Computed values

InGaZnO$_{4}$ in the amorphous phase, Zn atom (neighbours O at 1.92, 1.93 and 2.01 Å; H at 1.66 Å; nearest metal Zn at 2.93 Å; 1.66 Å from the defect) at interstitial H (charge -1; as H on metal; nearest metals Zn at 1.7 Å, Zn at 1.7 Å, Ga at 2.8 Å, Zn at 3.4 Å and Ga at 3.5 Å) by LAK ΔSCF on r2SCAN geometries (remark: not checked against measurements; a learned potential made the glass; usually not the lowest form at this charge; includes a lasting rearrangement of the glass; without the cell's charged background, about 0.2 eV higher per unit of positive charge) -> ΔBE(Zn 2p) relative to the Zn mean in the defect-free film -0.31 eV